First-principles data

SevenNet-0 (machine-learned potential) run on ScInSi2O7 in C2, at 12 GPa finished: volume = 11.3 Å³ per atom